Computed values

[r2SCAN] RhPd2Ag in R-3m: volume-normalized absorption cross section of a small nanosphere in water (400–700 nm) = 15 μm²/μm³, volume-normalized absorption cross section of a small nanosphere in water (700–1350 nm) = 3.4 μm²/μm³